LiMnAl2 (Fm-3m) / r2SCAN meta-GGA (remark: the magnetic order is undecided) / maximum atomic magnetic moment μ_max 3.42 μB / spontaneous magnetization 0.69 T / modulus of the electron spin polarization P(E_F) 52 % / energy gain of the FM state over the most stable alternative spin configuration 1 meV per magnetic atom
Sn(PO₄)Cl (C2/c) / r2SCAN meta-GGA / cell volume per atom 14.8 Å^3/atom
ordered AlAs₀.₅P₀.₅ (P4̄m2) / r2SCAN meta-GGA / density 3.06 g cm⁻³ / decomposition energy (negative if stable) 7 meV/atom / cohesive energy (E_coh) 4.04 eV atom⁻¹
FeScGeSe₅ (Cmc2₁) / r2SCAN+rVV10 / density 4.72 g cm⁻³ / decomposition energy (negative if stable) 59 meV/atom / cohesive energy (E_coh) 4.13 eV atom⁻¹
CoRuO₂(BO₃) (C222₁) / r2SCAN+U / density 5.52 g cm⁻³ / decomposition energy (negative if stable) 117 meV/atom
Al₂Sb₃F₁₅ (R3) / HSE06 hybrid DFT / computed E_g 6.40 eV
VCr2CoAs3 (P21/m) / r2SCAN+rVV10 / cell volume per atom 14.9 Å^3/atom
TiCo₇ (Fm3̄m), (100) face / r2SCAN meta-GGA / surface energy σ 2.44 J/m2